{"formula": "interstitial nitrogen near the interface between amorphous Al2O3 and the underlying amorphous InGa3Zn2O8", "case": "0.7 Å into the amorphous InGa3Zn2O8 from interface 2, bonded to 1 In + 2 O at charge +3, bonded to 1 Ga + 1 O + 2 Zn at charge -1", "xc": "TASK", "remark": "one site in one model; the glass itself may hold the carrier; includes a wider rearrangement of the stack; not converged with the cell's size; the same calculation in HSE06 missed its lab check", "thermodynamic charge-state transition energy (+3/+2) measured from the valence band top of amorphous InGa3Zn2O8 [eV]": 0.60}